With DFT (r2SCAN), we obtain for tetragonal Ba4SbBiO [I4mm] a lowest optical phonon at the zone centre (negative if imaginary) of 47.28 cm⁻¹, a mean lattice thermal conductivity at 300 K of 1.218 W/(m K), a lattice thermal conductivity across the c axis at 300 K of 1.394 W/(m K), a lattice thermal conductivity along the c axis at 300 K of 0.867 W/(m K) and a mean lattice thermal conductivity at 300 K with a single isotope of each element of 1.220 W/(m K).